Calculated properties

Within r²SCAN, an O atom (bonded to 1 In and 3 Ga; 3.09 Å from the defect) at an O vacancy (charge +2; the missing O was bonded to 2 In and 1 Ga; nearest metals Ga at 2.0 Å, In at 2.1 Å, In at 2.5 Å, In at 3.0 Å and In at 3.2 Å) in non-crystalline In-Ga oxide of metal composition In:Ga = 1:2 (remark: not checked against measurements; a learned potential made the glass; without the cell's charged background, about 0.2 eV higher per unit of positive charge; with the core hole its sign may differ) is found to have an initial-state chemical shift of the O 1s binding energy from its mean in the defect-free film of 0.20 eV and an initial-state oxygen 1s core-electron binding energy minus that of the same atom without the defect of 0.09 eV.
Within r²SCAN, an O atom (bonded to 1 Ga and 2 Zn; 2.98 Å from the defect) at an O vacancy (charge 0; the missing O was bonded to 2 Ga and 1 Zn; nearest metals Ga at 1.3 Å, Ga at 1.5 Å, Zn at 3.1 Å, Ga at 3.9 Å and In at 3.9 Å) in underdense amorphous InGaZnO4 of density 5.24 g/cm³ (remark: not checked against measurements; a learned potential made the glass; with the core hole its sign may differ) is found to have an initial-state chemical shift of the O 1s binding energy from its mean in the defect-free film of -0.06 eV and an initial-state oxygen 1s core-electron binding energy minus that of the same atom without the defect of 0.09 eV.
An O atom (bonded to 2 In and 2 Zn; 3.25 Å from the defect) at an O vacancy (charge +2; the missing O was bonded to 3 In and 1 Zn; nearest metals In at 2.2 Å, Zn at 2.2 Å, In at 2.5 Å, In at 2.5 Å and Zn at 3.2 Å) in amorphous In-Zn oxide (In:Zn = 1:2) was studied in r²SCAN (remark: not checked against measurements; a learned potential made the glass; includes a lasting rearrangement of the glass; without the cell's charged background, about 0.2 eV higher per unit of positive charge; with the core hole its sign may differ), where its initial-state chemical shift of the O 1s binding energy from its mean in the defect-free film equals 0.06 eV and its initial-state oxygen 1s core-electron binding energy minus that of the same atom without the defect equals 0.12 eV.
An O atom (bonded to 1 In, 1 Ga and 1 Zn; to 1 In, 1 Ga and 2 Zn without the defect; 3.16 Å from the defect) at interstitial H (charge -1; as H on metal; nearest metals Zn at 1.7 Å, Zn at 1.8 Å, Zn at 2.8 Å, Zn at 3.0 Å and In at 3.0 Å) in amorphous mixed oxide of indium, gallium and zinc in the atomic proportions 1:1:2 was studied in r²SCAN (remark: not checked against measurements; a learned potential made the glass; usually not the lowest form at this charge; without the cell's charged background, about 0.2 eV higher per unit of positive charge; with the core hole its sign may differ), where its initial-state chemical shift of the O 1s binding energy from its mean in the defect-free film equals -0.82 eV and its initial-state oxygen 1s core-electron binding energy minus that of the same atom without the defect equals -0.35 eV.
Within r²SCAN, an O atom (bonded to 1 In and 2 Ga; 3.74 Å from the defect) at an O vacancy holding one H (charge +1; as H on metal; the missing O was bonded to 1 In and 2 Ga; nearest metals Ga at 2.1 Å, In at 2.5 Å, Ga at 2.6 Å, Ga at 3.2 Å and Ga at 3.4 Å) in amorphous mixed oxide of indium, gallium and zinc in the atomic proportions 1:4:1 (remark: not checked against measurements; a learned potential made the glass; without the cell's charged background, about 0.2 eV higher per unit of positive charge; with the core hole its sign may differ) is found to have an initial-state chemical shift of the O 1s binding energy from its mean in the defect-free film of 0.55 eV and an initial-state oxygen 1s core-electron binding energy minus that of the same atom without the defect of 0.02 eV.
An O atom (bonded to 1 Ga and 2 Zn; 3.16 Å from the defect) at an O vacancy (charge +2; the missing O was bonded to 3 Ga; nearest metals Ga at 1.9 Å, Ga at 1.9 Å, Ga at 2.1 Å, Ga at 3.2 Å and Zn at 3.5 Å) in non-crystalline Ga-Zn oxide of metal composition Ga:Zn = 2:1 was studied in r²SCAN (remark: not checked against measurements; a learned potential made the glass; includes a lasting rearrangement of the glass; without the cell's charged background, about 0.2 eV higher per unit of positive charge; with the core hole its sign may differ), where its initial-state chemical shift of the O 1s binding energy from its mean in the defect-free film equals 0.02 eV and its initial-state oxygen 1s core-electron binding energy minus that of the same atom without the defect equals 0.45 eV.
An O atom (bonded to 4 In; 2.91 Å from the defect) at interstitial H (charge -1; as a hydroxyl; nearest metals In at 2.6 Å, In at 2.7 Å, In at 2.7 Å, In at 2.8 Å and In at 2.9 Å) in a-In2O3 was studied in r²SCAN (remark: not checked against measurements; a learned potential made the glass; it may ionize in a larger cell; metals trap two of the electrons, and in HSE06 such forms are almost never as stable as charge +1; includes a lasting rearrangement of the glass; without the cell's charged background, about 0.2 eV higher per unit of positive charge; with the core hole its sign may differ), where its initial-state chemical shift of the O 1s binding energy from its mean in the defect-free film equals 0.66 eV and its initial-state oxygen 1s core-electron binding energy minus that of the same atom without the defect equals -0.07 eV.
An O atom (bonded to 3 Ga; 3.13 Å from the defect) at an O vacancy holding one H (charge -1; as H on metal; the missing O was bonded to 3 Ga; nearest metals Ga at 1.8 Å, Ga at 1.8 Å, Ga at 2.6 Å, Ga at 3.4 Å and Ga at 3.5 Å) in non-crystalline In-Ga oxide of metal composition In:Ga = 1:5 was studied in r²SCAN (remark: not checked against measurements; a learned potential made the glass; metals trap two of the electrons, and in HSE06 such forms are almost never as stable as charge +1; includes a lasting rearrangement of the glass; without the cell's charged background, about 0.2 eV higher per unit of positive charge; with the core hole its sign may differ), where its initial-state chemical shift of the O 1s binding energy from its mean in the defect-free film equals 0.72 eV and its initial-state oxygen 1s core-electron binding energy minus that of the same atom without the defect equals 0.13 eV.
An O atom (bonded to 1 In, 1 Ga and 1 Zn; 3.77 Å from the defect) at interstitial H (charge -1; as a hydroxyl; nearest metals Ga at 2.3 Å, Zn at 2.4 Å, In at 2.9 Å, Zn at 3.1 Å and In at 3.3 Å) in amorphous mixed oxide of indium, gallium and zinc in the atomic proportions 2:1:2 was studied in r²SCAN (remark: not checked against measurements; a learned potential made the glass; the structure isn't a minimum in HSE06; metals trap two of the electrons, and in HSE06 such forms are almost never as stable as charge +1; includes a lasting rearrangement of the glass; without the cell's charged background, about 0.2 eV higher per unit of positive charge; with the core hole its sign may differ), where its initial-state chemical shift of the O 1s binding energy from its mean in the defect-free film equals -0.26 eV and its initial-state oxygen 1s core-electron binding energy minus that of the same atom without the defect equals 0.10 eV.
Within r²SCAN, an O atom (bonded to 1 In, 1 Ga and 1 Zn; 3.76 Å from the defect) at interstitial H (charge +1; as a hydroxyl; nearest metals Ga at 2.4 Å, Zn at 2.6 Å, In at 3.0 Å, Ga at 3.1 Å and Zn at 3.3 Å) in amorphous In-Ga-Zn oxide (In:Ga:Zn = 1:3:2) (remark: not checked against measurements; a learned potential made the glass; without the cell's charged background, about 0.2 eV higher per unit of positive charge; with the core hole its sign may differ) is found to have an initial-state chemical shift of the O 1s binding energy from its mean in the defect-free film of -0.15 eV and an initial-state oxygen 1s core-electron binding energy minus that of the same atom without the defect of -0.06 eV.
Within r²SCAN, an O atom (bonded to 1 Ga and 2 Zn; 2.85 Å from the defect) (the higher in shift of 2 such) at interstitial H (charge -1; as H on metal; nearest metals Zn at 1.6 Å, Zn at 1.9 Å, Zn at 2.7 Å, Ga at 2.9 Å and Zn at 3.3 Å) in amorphous mixed oxide of indium, gallium and zinc in the atomic proportions 1:3:6 (remark: not checked against measurements; a learned potential made the glass; usually not the lowest form at this charge; includes a lasting rearrangement of the glass; without the cell's charged background, about 0.2 eV higher per unit of positive charge; with the core hole its sign may differ) is found to have an initial-state chemical shift of the O 1s binding energy from its mean in the defect-free film of -0.31 eV and an initial-state oxygen 1s core-electron binding energy minus that of the same atom without the defect of -0.19 eV.
An O atom (bonded to 2 In and 2 Zn; 2.95 Å from the defect) at interstitial H (charge -1; as a hydroxyl; nearest metals Zn at 2.5 Å, Zn at 2.5 Å, Zn at 2.6 Å, Zn at 2.7 Å and In at 2.9 Å) in non-crystalline In-Zn oxide of metal composition In:Zn = 1:5 was studied in r²SCAN (remark: not checked against measurements; a learned potential made the glass; it may ionize in a larger cell; metals trap two of the electrons, and in HSE06 such forms are almost never as stable as charge +1; includes a lasting rearrangement of the glass; without the cell's charged background, about 0.2 eV higher per unit of positive charge; with the core hole its sign may differ), where its initial-state chemical shift of the O 1s binding energy from its mean in the defect-free film equals 0.12 eV and its initial-state oxygen 1s core-electron binding energy minus that of the same atom without the defect equals -0.06 eV.
An O atom (bonded to 3 Ga; 3.11 Å from the defect) at an O vacancy (charge 0; the missing O was bonded to 2 Ga; nearest metals Ga at 1.4 Å, Ga at 1.6 Å, Ga at 2.7 Å, Ga at 3.6 Å and Ga at 3.6 Å) in a-Ga2O3 was studied in r²SCAN (remark: not checked against measurements; a learned potential made the glass; with the core hole its sign may differ), where its initial-state chemical shift of the O 1s binding energy from its mean in the defect-free film equals -0.87 eV and its initial-state oxygen 1s core-electron binding energy minus that of the same atom without the defect equals -0.26 eV.
An O atom (bonded to 2 In and 1 Ga; 3.00 Å from the defect) at an O vacancy (charge +2; the missing O was bonded to 2 In and 1 Ga; nearest metals Ga at 2.4 Å, In at 2.4 Å, In at 2.4 Å, Zn at 3.0 Å and In at 3.6 Å) in amorphous mixed oxide of indium, gallium and zinc in the atomic proportions 1:2:1 was studied in r²SCAN (remark: not checked against measurements; a learned potential made the glass; without the cell's charged background, about 0.2 eV higher per unit of positive charge; with the core hole its sign may differ), where its initial-state chemical shift of the O 1s binding energy from its mean in the defect-free film equals 0.11 eV and its initial-state oxygen 1s core-electron binding energy minus that of the same atom without the defect equals 0.41 eV.
An O atom (bonded to 4 In; 3.37 Å from the defect) at an O vacancy with one H 3.2 Å away (charge -1; as H on metal; the missing O was bonded to 1 In, 1 Ga and 1 Zn; the metals nearest to the vacant site are In at 1.7 Å, In at 2.0 Å, In at 2.3 Å, Zn at 2.3 Å and Zn at 3.7 Å) in amorphous mixed oxide of indium, gallium and zinc in the atomic proportions 5:1:6 was studied in r²SCAN (remark: not checked against measurements; a learned potential made the glass; the structure isn't a minimum in HSE06; metals trap two of the electrons, and in HSE06 such forms are almost never as stable as charge +1; without the cell's charged background, about 0.2 eV higher per unit of positive charge; with the core hole its sign may differ), where its initial-state chemical shift of the O 1s binding energy from its mean in the defect-free film equals 0.28 eV and its initial-state oxygen 1s core-electron binding energy minus that of the same atom without the defect equals 0.02 eV.
An O atom (bonded to 1 Ga and 2 Zn; 3.44 Å from the defect) at interstitial H (charge +1; as a hydroxyl; nearest metals Ga at 2.4 Å, Zn at 2.4 Å, Zn at 2.5 Å, Zn at 2.9 Å and Zn at 3.0 Å) in amorphous Ga-Zn oxide (Ga:Zn = 1:2) was studied in r²SCAN (remark: not checked against measurements; a learned potential made the glass; includes a lasting rearrangement of the glass; without the cell's charged background, about 0.2 eV higher per unit of positive charge; with the core hole its sign may differ), where its initial-state chemical shift of the O 1s binding energy from its mean in the defect-free film equals -0.27 eV and its initial-state oxygen 1s core-electron binding energy minus that of the same atom without the defect equals 0.10 eV.
An O atom (neighbours Ga at 1.89 Å (which has 4 O), In at 2.21 Å (4 O), In at 2.30 Å (6 O), In at 2.35 Å (4 O); 2.48 Å from the defect) at an O vacancy holding two H (charge 0; as two H on metals; the missing O was bonded to 1 In and 2 Ga; nearest metals Ga at 2.0 Å, In at 2.1 Å, Ga at 2.5 Å, In at 3.0 Å and Ga at 3.4 Å) in amorphous In-Ga-Zn oxide (In:Ga:Zn = 2:3:1) was studied in r²SCAN (remark: not checked against measurements; a learned potential made the glass; with the core hole its sign may differ), where its initial-state chemical shift of the O 1s binding energy from its mean in the defect-free film equals 0.30 eV and its initial-state oxygen 1s core-electron binding energy minus that of the same atom without the defect equals -0.42 eV.
Within r²SCAN, an O vacancy (charge 0) in non-crystalline In-Ga oxide of metal composition In:Ga = 1:1 (remark: not checked against measurements; a learned potential made the glass; with the core hole its sign may differ; some sites may ionize in a larger cell; some sites aren't minima in HSE06; some sites include a lasting rearrangement of the glass) is found to have an initial-state O 1s core-electron binding energy shift (ΔCEBE) from the same atoms in the defect-free host, averaged over O within 4 Å of the defect, mean of 32 sites sampled of 0.01 eV, an initial-state O 1s BE shift (avg. over O within 4 Å of the defect vs. same atoms without it, min. of 32 sites) of -0.12 eV, an initial-state O 1s core-electron binding energy shift (ΔCEBE) from the same atoms in the defect-free host, averaged over O within 4 Å of the defect, maximum of 32 sites sampled of 0.16 eV and a 1σ of ΔEB(O 1s, initial state) over 32 sites, each averaged over O within 4 Å of the defect, referenced to those atoms without the defect of 0.07 eV.
An O atom (neighbours Ga at 1.91 Å (which has 4 O), Ga at 1.92 Å (4 O), Ga at 1.95 Å (5 O); 1.63 Å from the defect) at an O vacancy (charge +2; the missing O was bonded to 2 Ga and 1 Zn; nearest metals Ga at 1.8 Å, Zn at 2.4 Å, Ga at 2.5 Å, Ga at 3.2 Å and Ga at 3.5 Å) in non-crystalline Ga-Zn oxide of metal composition Ga:Zn = 5:1 was studied in r²SCAN (remark: not checked against measurements; a learned potential made the glass; without the cell's charged background, about 0.2 eV higher per unit of positive charge; with the core hole its sign may differ), where its initial-state chemical shift of the O 1s binding energy from its mean in the defect-free film equals 0.70 eV and its initial-state oxygen 1s core-electron binding energy minus that of the same atom without the defect equals 0.51 eV.
An O atom (bonded to 2 In and 2 Ga; 3.85 Å from the defect) at interstitial H (charge -1; as H on metal; nearest metals In at 1.8 Å, In at 2.0 Å, In at 3.0 Å, In at 3.4 Å and Ga at 3.5 Å) in amorphous In-Ga oxide (In:Ga = 2:1) was studied in r²SCAN (remark: not checked against measurements; a learned potential made the glass; usually not the lowest form at this charge; includes a lasting rearrangement of the glass; without the cell's charged background, about 0.2 eV higher per unit of positive charge; with the core hole its sign may differ), where its initial-state chemical shift of the O 1s binding energy from its mean in the defect-free film equals 0.39 eV and its initial-state oxygen 1s core-electron binding energy minus that of the same atom without the defect equals 0.00 eV.
Within r²SCAN, an O atom (bonded to 3 In; 1.71 Å from the defect) at interstitial H (charge +1; as a hydroxyl; nearest metals Zn at 2.5 Å, Zn at 2.5 Å, In at 2.7 Å, In at 3.0 Å and In at 3.0 Å) in non-crystalline In-Zn oxide of metal composition In:Zn = 1:1 (remark: not checked against measurements; a learned potential made the glass; without the cell's charged background, about 0.2 eV higher per unit of positive charge; with the core hole its sign may differ) is found to have an initial-state chemical shift of the O 1s binding energy from its mean in the defect-free film of 0.16 eV and an initial-state oxygen 1s core-electron binding energy minus that of the same atom without the defect of 0.40 eV.
Within r²SCAN, an O atom (bonded to 4 In and 1 Zn; to 3 In and 1 Zn without the defect; 2.88 Å from the defect) at an O vacancy (charge +2; the missing O was bonded to 2 In and 1 Zn; nearest metals Zn at 2.2 Å, In at 2.3 Å, In at 2.4 Å, Zn at 2.7 Å and In at 3.0 Å) in amorphous mixed oxide of indium, gallium and zinc in the atomic proportions 3:1:2 (remark: not checked against measurements; a learned potential made the glass; includes a lasting rearrangement of the glass; without the cell's charged background, about 0.2 eV higher per unit of positive charge; with the core hole its sign may differ) is found to have an initial-state chemical shift of the O 1s binding energy from its mean in the defect-free film of -0.01 eV and an initial-state oxygen 1s core-electron binding energy minus that of the same atom without the defect of 0.28 eV.
An O atom (bonded to 3 In; 3.14 Å from the defect) at interstitial H (charge -1; as a hydroxyl; nearest metals Zn at 2.4 Å, In at 2.6 Å, In at 2.9 Å, In at 3.0 Å and In at 3.0 Å) in non-crystalline In-Zn oxide of metal composition In:Zn = 5:1 was studied in r²SCAN (remark: not checked against measurements; a learned potential made the glass; the structure isn't a minimum in HSE06; it may ionize in a larger cell; metals trap two of the electrons, and in HSE06 such forms are almost never as stable as charge +1; includes a lasting rearrangement of the glass; without the cell's charged background, about 0.2 eV higher per unit of positive charge; with the core hole its sign may differ), where its initial-state chemical shift of the O 1s binding energy from its mean in the defect-free film equals -0.32 eV and its initial-state oxygen 1s core-electron binding energy minus that of the same atom without the defect equals 0.08 eV.
An O atom (bonded to 3 In; to 4 In without the defect; 2.37 Å from the defect) (the higher in shift of 2 such) at interstitial H (charge -1; as a hydroxyl; nearest metals In at 2.4 Å, In at 2.6 Å, In at 2.8 Å, In at 2.8 Å and In at 3.5 Å) in non-crystalline In-Ga oxide of metal composition In:Ga = 3:1 was studied in r²SCAN (remark: not checked against measurements; a learned potential made the glass; it may ionize in a larger cell; metals trap two of the electrons, and in HSE06 such forms are almost never as stable as charge +1; includes a lasting rearrangement of the glass; without the cell's charged background, about 0.2 eV higher per unit of positive charge; with the core hole its sign may differ), where its initial-state chemical shift of the O 1s binding energy from its mean in the defect-free film equals -0.34 eV and its initial-state oxygen 1s core-electron binding energy minus that of the same atom without the defect equals -0.43 eV.
Within r²SCAN, an O atom (bonded to 1 Ga and 3 Zn; 3.39 Å from the defect) at interstitial H (charge +1; as a hydroxyl; nearest metals Zn at 2.4 Å, Zn at 2.6 Å, Zn at 3.1 Å, Ga at 3.1 Å and Zn at 3.1 Å) in non-crystalline Ga-Zn oxide of metal composition Ga:Zn = 1:5 (remark: not checked against measurements; a learned potential made the glass; without the cell's charged background, about 0.2 eV higher per unit of positive charge; with the core hole its sign may differ) is found to have an initial-state chemical shift of the O 1s binding energy from its mean in the defect-free film of -0.05 eV and an initial-state oxygen 1s core-electron binding energy minus that of the same atom without the defect of 0.03 eV.
An O atom (bonded to 2 In and 1 Ga; 2.77 Å from the defect) at interstitial H (charge -1; as a hydroxyl; nearest metals Ga at 2.4 Å, In at 2.8 Å, In at 3.0 Å, In at 3.2 Å and Ga at 3.2 Å) in amorphous mixed oxide of indium, gallium and zinc in the atomic proportions 3:2:1 was studied in r²SCAN (remark: not checked against measurements; a learned potential made the glass; it may ionize in a larger cell; metals trap two of the electrons, and in HSE06 such forms are almost never as stable as charge +1; includes a lasting rearrangement of the glass; without the cell's charged background, about 0.2 eV higher per unit of positive charge; with the core hole its sign may differ), where its initial-state chemical shift of the O 1s binding energy from its mean in the defect-free film equals -0.41 eV and its initial-state oxygen 1s core-electron binding energy minus that of the same atom without the defect equals -0.20 eV.
Within r²SCAN, an O atom (bonded to 4 In; 3.71 Å from the defect) at interstitial H (charge -1; as a hydroxyl; nearest metals In at 2.3 Å, In at 2.5 Å, Zn at 2.5 Å, Zn at 2.6 Å and Zn at 2.7 Å) in amorphous In-Ga-Zn oxide (In:Ga:Zn = 2:1:3) (remark: not checked against measurements; a learned potential made the glass; metals trap two of the electrons, and in HSE06 such forms are almost never as stable as charge +1; without the cell's charged background, about 0.2 eV higher per unit of positive charge; with the core hole its sign may differ) is found to have an initial-state chemical shift of the O 1s binding energy from its mean in the defect-free film of 0.30 eV and an initial-state oxygen 1s core-electron binding energy minus that of the same atom without the defect of 0.06 eV.
Within r²SCAN, an O atom (bonded to 4 Zn; 3.17 Å from the defect) at an O vacancy holding one H (charge +1; as H on metal; the missing O was bonded to 1 In and 3 Zn; nearest metals Zn at 1.8 Å, In at 2.1 Å, Zn at 2.5 Å, Zn at 2.6 Å and Zn at 2.9 Å) in amorphous In-Zn oxide (In:Zn = 1:3) (remark: not checked against measurements; a learned potential made the glass; without the cell's charged background, about 0.2 eV higher per unit of positive charge; with the core hole its sign may differ) is found to have an initial-state chemical shift of the O 1s binding energy from its mean in the defect-free film of 0.58 eV and an initial-state oxygen 1s core-electron binding energy minus that of the same atom without the defect of -0.02 eV.
Within r²SCAN, an O atom (bonded to 4 In; 3.55 Å from the defect) at an O vacancy holding two H (charge 0; as two H on metals; the missing O was bonded to 2 In and 1 Ga; nearest metals In at 1.8 Å, In at 2.1 Å, Ga at 2.9 Å, In at 3.2 Å and In at 3.5 Å) in amorphous mixed oxide of indium, gallium and zinc in the atomic proportions 10:1:1 (remark: not checked against measurements; a learned potential made the glass; with the core hole its sign may differ) is found to have an initial-state chemical shift of the O 1s binding energy from its mean in the defect-free film of 0.17 eV and an initial-state oxygen 1s core-electron binding energy minus that of the same atom without the defect of 0.18 eV.